Calculated properties

amorphous InGaZnO_x (In/Ga/Zn molar ratio 1/2/1), O atom (bonded to 1 In, 2 Ga and 1 Zn at 1.89 to 2.29 Å), sample 3, generated by quenching, no defect introduced by HSE06 on r2SCAN geometries (remark: such values missed their lab check; a learned potential made the glass; the sign means little, as η is near 1) -> quadrupole coupling C_Q of ¹⁷O 0.78 MHz
amorphous phase of InGaZnO<sub>4</sub> (270 K/ps quench), O atom (bonded to 3 In and 1 Zn at 1.95 to 2.24 Å), sample 3, generated by quenching, no defect introduced by r2SCAN (remark: such values missed their lab check; a learned potential made the glass) -> quadrupole coupling C_Q of ¹⁷O 1.74 MHz, field-gradient asymmetry η 0.55
a-Ga<sub>2</sub>O<sub>3</sub>, O atom (bonded to 3 Ga; 2.78 Å from the defect) at an O vacancy holding one H (charge +1; as H on metal; the missing O was bonded to 3 Ga; nearest metals Ga at 1.7 Å, Ga at 2.5 Å, Ga at 2.6 Å, Ga at 3.6 Å and Ga at 3.6 Å) by r2SCAN (remark: such values missed their lab check; a learned potential made the glass; includes a lasting rearrangement of the glass; the sign means little, as η is near 1) -> quadrupole coupling C_Q of ¹⁷O 5.53 MHz, field-gradient asymmetry η 0.99
a-InGaO (In:Ga = 3:1), O atom (bonded to 4 In at 2.11 to 2.19 Å), sample 4, generated by quenching, no defect introduced by r2SCAN with semicore states (remark: such values missed their lab check; a learned potential made the glass) -> quadrupole coupling C_Q of ¹⁷O -1.05 MHz
amorphous InGaZnO_x (In/Ga/Zn molar ratio 3/1/1), O atom (bonded to 2 In, 1 Ga and 1 Zn at 1.86 to 2.24 Å), sample 2, generated by quenching, no defect introduced by r2SCAN with semicore states (remark: such values missed their lab check; a learned potential made the glass) -> quadrupole coupling C_Q of ¹⁷O -2.23 MHz
amorphous In-Ga-Zn oxide (In:Ga:Zn = 1:3:2), O atom (bonded to 1 In and 2 Ga at 1.82 to 2.15 Å), defect-free, quenched sample 5 by r2SCAN (remark: such values missed their lab check; a learned potential made the glass) -> quadrupole coupling C_Q of ¹⁷O 5.54 MHz, field-gradient asymmetry η 0.39
amorphous InGaZnO_x (In/Ga/Zn molar ratio 1/3/6), O atom (bonded to 1 In, 2 Ga and 1 Zn at 1.84 to 2.36 Å), sample 2, generated by quenching, no defect introduced by r2SCAN with semicore states (remark: such values missed their lab check; a learned potential made the glass) -> quadrupole coupling C_Q of ¹⁷O 3.38 MHz
a-InGaO (In:Ga = 1:1), O atom (bonded to 2 In and 2 Ga; 2.98 Å from the defect) at an O vacancy holding one H (charge +1; as H on metal; the missing O was bonded to 3 In and 1 Ga; nearest metals Ga at 1.8 Å, In at 2.3 Å, In at 2.4 Å, Ga at 3.2 Å and In at 3.3 Å) by HSE06 on r2SCAN geometries (remark: such values missed their lab check; a learned potential made the glass) -> quadrupole coupling C_Q of ¹⁷O -1.82 MHz